Simulation summary

With DLPNO-CCSD(T)/CBS//B3LYP-D4 plus ωB97M-V/SMD solvation, we obtain for Si-Si bond cleavage in SiH(OSiH3)(SiH3)-SiH3 (a cluster model of the native oxide on silicon) by OH⁻ in aqueous solution (3 further explicit waters, etchant at 1 mol/L, associative path) (remark: this method missed its lab check; the change with temperature is unreliable; rough, as its top isn't a saddle) a log10 of the Eyring rate per bond in s⁻¹ (80 °C, 1 mol/L of etchant) of 5.1. Calculations on the aqueous cleavage of the Si-O bond of Si(OSiH3)(OH)F-OSiH3 (a cluster model of SiO2) by water (helped by H3PO4) (3 further explicit waters, etchant at 1 mol/L, associative path) with LC-ωPBE-D3(BJ)/SMD//B3LYP-D4 (remark: this method missed its lab check; the change with temperature is unreliable) yield a log10 of the Eyring rate per bond in s⁻¹ (80 °C, 1 mol/L of etchant) of 1.3 and a log10 of the Eyring rate per bond in s⁻¹ (160 °C, 1 mol/L of etchant) of 1.3. With DLPNO-CCSD(T)/CBS//B3LYP-D4 plus ωB97M-V/SMD solvation, we obtain for aqueous Mo-O scission with HF as the etching species (MoO2(OH)-OMoO2OH cluster for MoO3) (3 further explicit waters, etchant at 1 mol/L, a path on which the metal first binds the new group) (remark: this method missed its lab check; the change with temperature is unreliable; the metal has fewer neighbors than in many solids, so may react far more easily than its film; the metal may hold too few waters; ωB97M-V's barriers on metals are below measured ones; forms with a further bridge, which can be much lower, were left out) a log10 of the Eyring rate per bond in s⁻¹ (80 °C, 1 mol/L of etchant) of -0.3. With r2SCAN-D4/SMD//B3LYP-D4, we obtain for the aqueous-phase reaction of F⁻ with Si(SiH3)2F-SiH3 (Si cluster model) that breaks the Si-Si bond (3 further explicit waters, etchant at 1 mol/L, associative path) (remark: this method missed its lab check; the change with temperature is unreliable) a log10 of the Eyring rate per bond in s⁻¹ (80 °C, 1 mol/L of etchant) of 0.7. With LC-ωPBE-D3(BJ)/SMD//B3LYP-D4, we obtain for the aqueous cleavage of the Si-Br bond of SiH3-Br by water (helped by HF) (3 further explicit waters, etchant at 1 mol/L, associative path) (remark: this method missed its lab check; the change with temperature is unreliable; rough, as its top isn't a saddle) a log10 of the Eyring rate per bond in s⁻¹ (80 °C, 1 mol/L of etchant) of 7.2. Calculations on the aqueous cleavage of the Si-N bond of Si(OH)3-NHSiF3 (a cluster model of silicon nitride) by water (3 further explicit waters, in pure water, associative path) with ωB97M-V/C-PCM//B3LYP-D4 (remark: this method missed its lab check; the change with temperature is unreliable; ωB97M-V's Si-N barriers are far below those from measured etch rates) yield a log10 of the Eyring rate per bond in s⁻¹ (80 °C, in pure water) of -2.7 and a log10 of the Eyring rate per bond in s⁻¹ (160 °C, in pure water) of -1.8. Calculations on the aqueous cleavage of the Si-Si bond of Si(NH2)3-SiH3 (a cluster model of silicon-rich nitride) by HF (3 further explicit waters, etchant at 1 mol/L, associative path) with DLPNO-CCSD(T)/CBS//B3LYP-D4 plus ωB97M-V/SMD solvation (remark: this method missed its lab check; the change with temperature is unreliable; probably overstates the barrier, as another protonated group would leave first) yield a log10 of the Eyring rate per bond in s⁻¹ (80 °C, 1 mol/L of etchant) of 2.8. With LC-ωPBE-D3(BJ)/SMD//B3LYP-D4, we obtain for Si–O bond scission by HF(aq) at Si(OH)2-O in the Si(OH)2O(SiH2O) ring model of strained SiO2 (3 further explicit waters, etchant at 1 mol/L, associative path) (remark: this method missed its lab check; the change with temperature is unreliable) a log10 of the Eyring rate per bond in s⁻¹ (80 °C, 1 mol/L of etchant) of 6.5. With r2SCAN-D4/SMD//B3LYP-D4, we obtain for the aqueous oxidation of the Si-Si bond of SiH-Si at a corner of a ten-atom cage cut from silicon and capped with H, as on a (111) face (a cluster model of silicon) by peracetic acid (3 further explicit waters, etchant at 1 mol/L, one-step oxidation) (remark: this method missed its lab check; the change with temperature is unreliable) a log10 of the Eyring rate per bond in s⁻¹ (80 °C, 1 mol/L of etchant) of 0.0. Calculations on the aqueous cleavage of the Si-O bond of Si(OSiH3)2F-OSiH3 (a cluster model of SiO2) by F⁻ with NH4⁺ (3 further explicit waters, etchant at 1 mol/L, its parts already together, associative path) with LC-ωPBE-D3(BJ)/SMD//B3LYP-D4 (remark: this method missed its lab check; the change with temperature is unreliable) yield a log10 of the Eyring rate per bond in s⁻¹ (80 °C, 1 mol/L of preassociated etchant) of 0.3. Calculations on the aqueous cleavage of the Ga-N bond of Ga(OH)2(H2O)-NH2 (a cluster model of GaN) by HBr (3 further explicit waters, etchant at 1 mol/L, its parts already together, a path on which the metal first binds the new group) with r2SCAN-D4/SMD//B3LYP-D4 (remark: this method missed its lab check; the change with temperature is unreliable; the metal has fewer neighbors than in many solids, so may react far more easily than its film; the metal may hold too few waters; ωB97M-V's barriers on metals are below measured ones) yield a log10 of the Eyring rate per bond in s⁻¹ (80 °C, 1 mol/L of preassociated etchant) of 7.4. Calculations on the aqueous cleavage of the Si-H bond of Si(OSiH3)3-H (a cluster model of silicon's native oxide) by acid hydrolysis with H3O⁺ (3 further explicit waters, etchant at 1 mol/L, associative path) with PBE0-D3(BJ)/SMD//B3LYP-D4 (remark: this method missed its lab check; the change with temperature is unreliable; probably too high, as the hydronium must stay beside the bond) yield a log10 of the Eyring rate per bond in s⁻¹ (80 °C, 1 mol/L of etchant) of -8.5 and a log10 of the Eyring rate per bond in s⁻¹ (160 °C, 1 mol/L of etchant) of -6.7. Calculations on the acid hydrolysis of the Si–C bond in Si(OH)3-CH2SiH3 (a cluster model of SiC or SiCO) by H3O⁺ in aqueous solution (no further explicit waters, etchant at 1 mol/L, direct path with no adduct) with ωB97M-V/C-PCM//B3LYP-D4 (remark: this method missed its lab check; the change with temperature is unreliable; with so few waters the separated reactants lie too high, so the etchant seems too reactive) yield a log10 of the Eyring rate per bond in s⁻¹ (80 °C, 1 mol/L of etchant) of -4.4 and a log10 of the Eyring rate per bond in s⁻¹ (160 °C, 1 mol/L of etchant) of -1.5. With LC-ωPBE-D3(BJ)/SMD//B3LYP-D4, we obtain for the aqueous cleavage of the Si-O bond of Si(OH)-O at a corner of the prism Si6O9, on the edge between its two triangles, whose other corners bear H (a cluster model of SiO2) by HF2⁻ (3 further explicit waters, etchant at 1 mol/L, associative path) (remark: this method missed its lab check; the change with temperature is unreliable) a log10 of the Eyring rate per bond in s⁻¹ (80 °C, 1 mol/L of etchant) of 1.5. With r2SCAN-D4/SMD//B3LYP-D4, we obtain for the HF-aided reaction of Si(NH2)2F-NHSiH3 (SiN cluster model) with liquid water to break the Si-N bond (3 further explicit waters, etchant at 1 mol/L, associative path) (remark: this method missed its lab check; the change with temperature is unreliable; ωB97M-V's Si-N barriers are far below those from measured etch rates) a log10 of the Eyring rate per bond in s⁻¹ (80 °C, 1 mol/L of etchant) of 7.5. With r2SCAN-D4/SMD//B3LYP-D4, we obtain for the aqueous cleavage of the Si-N bond of Si(OSiH3)3-NHSiH3 (a cluster model of silicon oxynitride) by acid hydrolysis with H3O⁺ (3 further explicit waters, etchant at 1 mol/L, associative path) (remark: this method missed its lab check; the change with temperature is unreliable; ωB97M-V's Si-N barriers are far below those from measured etch rates) a log10 of the Eyring rate per bond in s⁻¹ (80 °C, 1 mol/L of etchant) of 2.6 and a log10 of the Eyring rate per bond in s⁻¹ (160 °C, 1 mol/L of etchant) of 2.7.